Calculated properties

| crystal | space group | system | functional | result |
|---|---|---|---|---|
| VCrS4 | #187 | sheared by +4.5% between the [11-20] and [0001] axes | PBE+D3(BJ) | D(E) averaged from about 0.2 eV below to about 0.2 eV above E_F 0.361 states/eV per atom; spin polarization around the Fermi energy -22.60 %; highest spin magnetic moment among all atomic sites 0.566 Bohr magnetons; energy relative to the unstrained structure 1.653 meV per atom; shear stress 0.661 GPa |
| PbBa2GeF12 | #12 | -3% [010] uniaxial strain | GGA-PBEsol | average electron effective mass 1.21 mₑ |